First-principles data

Formula & Symmetry & System & Functional & Remark & Result & measured \\
\hline
Ba$_4$OF$_6$ & P4$_2$/nmc, No. 137 & (111) slab & r2SCAN & - & surface energy 0.49 J/m² & - \\
V2IrB2 & Pnnm & compare: mixture & BEEF-vdW against the same mixture relaxed again & - & E(compound) − E(competing-phase mixture) in BEEF-vdW 51 meV/atom & - \\
MoSi2-type Ti$_2$Pd & - & neutral V$_{Pd}$ center & r²SCAN with the RPA's correction & - & formation energy of a neutral Pd vacancy including the random phase approximation correction 2.33 eV & - \\
ordered Mg$_{0.5}$Cd$_{0.5}$Se$_{0.5}$S$_{0.5}$ & P3m1, No. 156 & - & py-sc-fermi, on r²SCAN's energies with HSE06's band edges & - & log₁₀(p/cm⁻³) at 300 K 3.7 & - \\
Na2WO4 & Fd-3m & - & G0W0@r²SCAN (with r²SCAN's spin-orbit coupling added) & - & calculated lowest direct G₀W₀ quasiparticle gap including SOC 7.85 eV; lowest direct bandgap relative to the fundamental bandgap (one-shot GW with spin-orbit interaction) 0.00 eV & - \\
Sc4SeS5 & C2/m & Se vacancy & a hydrogen-like model (on r²SCAN's band mass) & a hydrogen-like estimate & E$_C$ − E$_D$ (HSE06) 0.02 eV; HSE06 energy separation between the deepest defect level and the nearest band edge 0.07 eV & - \\
InGa$_2$Te$_3$ & C2/m, No. 12 & gap: HSE06, wavelength: 589, thickness: 500 & r2SCAN & - & calculated Kane parameter E$_p$ for the transition across the lowest direct bandgap 0.48 eV & - \\
PbGa$_2$O$_4$ & Ama2, No. 40 & neutral V$_{O}$ center & r2SCAN & - & change in net magnetic moment per vacancy 0.00 μ_B & - \\
γ-Ca$_2$SiO$_4$ & - & - & r2SCAN & - & heat of formation -3.33 eV/atom & formation enthalpy -2316.5 kJ/mol (Ca-olivine, 298.15 K) \\
Ti$_3$InN & Pm$\bar{3}$m, No. 221 & - & r2SCAN & - & shear modulus 68 GPa; Young's modulus 179 GPa & - \\
BaLaCuSe$_3$ & Pnma, No. 62 & - & HSE06 with spin-orbit coupling where it matters, at 300 K & - & hole density-of-states effective mass (HSE06) 1.09 m₀ & - \\
Ag$_3$SbO$_4$ & P4$_1$22, No. 91 & - & HSE06 & - & heat of formation -0.64 eV/atom & - \\